DFT results

According to TASK, HfAgCuRb<sub>2</sub>Te<sub>4</sub> in C222, No. 21 has an average electron effective mass of 0.60 m_e.
According to WC, BiGaPt<sub>2</sub>Hf<sub>2</sub> in I-42d, No. 122 has an average electron effective mass of 0.66 m_e.
At the r2SCAN meta-GGA level, K2Mg2CuAgSe4 in P-1 shows an average electron effective mass of 0.47 m_e.
At the r2SCAN+D3(BJ)-ATM level, Ga<sub>2</sub>Al<sub>2</sub>In<sub>3</sub>P<sub>2</sub>As<sub>5</sub> in Cm, No. 8 shows an average electron effective mass of 0.09 m_e.
According to r2SCAN meta-GGA, Rb3TaS2Se2 in Fmm2 has an average electron effective mass of 1.06 m_e.
At the TM level, SnPb<sub>4</sub>S<sub>2</sub>Se<sub>3</sub> in Cm, No. 8 (remark: doubtful: the gap is so narrow that the bands may be inverted) shows an average electron effective mass of 0.11 m_e.
According to DFT (PBEsol), HgZn<sub>5</sub>Te<sub>6</sub> in P31m, No. 157 has an average electron effective mass of 0.07 m_e.
According to vdW-DF, MgCa<sub>2</sub>PAs in Cmc2<sub>1</sub>, No. 36 has an average electron effective mass of 0.37 m_e.